Simulation summary

MACE-MPA-0 (machine-learned potential) gives In substituting for Si (4-fold site) in Ca2Rh4AlSi3 (space group C222) (1 in 9) a substitution energy of 0.76 eV.
DFT-LDA gives Al2Te5 (space group I4/m) an energy of formation of -0.30 eV per atom.
In the lab, Sc2O3 (Ia-3) shows a formation enthalpy of -1906.7 kJ/mol (298 K). MACE-MPA-0 (machine-learned potential) gives Gd2S3-type Sc2O3 an energy of formation of -3.53 eV per atom.
DFT-LDA predicts that the Sb_{Cr} defect in WCr4Al (space group F-43m) (1 out of 16) (remark: doubtful: it includes the strain energy of another functional's geometry) has a substitution energy of 1.96 eV.
GGA-PBEsol predicts that the Sn_{Al} defect (11-fold site) in epsilon-Fe5Al8 (1 out of 16) has a substitution energy of 1.26 eV.
GGA-PBEsol predicts that a neutral Ta vacancy (11-fold site) in a sheet of Ta2Te3 (30-atom cell) (remark: doubtful) has a work function of 4.50 eV.
r2SCAN+SOC predicts that a neutral Ta-on-Ti antisite (next to 6 Ta, 4 Ti and 4 W) in Ti5Ta5W2 (space group C2/m) (36-atom cell, from the pure elements) (remark: doubtful: it includes the strain energy of another functional's geometry) has a defect formation energy of -0.15 eV.
r²SCAN gives the Sr_{Ca} defect in CaPd6Bi (space group P4/mmm) (1 out of 4) a density of states within about 0.4 eV of the Fermi level of 0.450 states/eV per atom.
HSE gives the B_{i}^{0} defect in Ti4NiAl7 (space group Immm) (36-atom host supercell) a density of states within about 0.4 eV of the Fermi level of 0.356 states/eV per atom.
GGA-PBEsol predicts that the Fe_{Cu} defect in Pd2Cu (space group I4/mmm) (1 out of 9) (remark: doubtful) has a net spin moment of the cell of 4.697 μB.
GGA-PBEsol gives the (110) face of Ti4CoPd (space group P4/mmm) (8.5 Å thick layer) a work function of 4.12 eV.
r²SCAN predicts that Sc3AlO (space group Pmmm) has a volume of 17.1 Å³ per atom.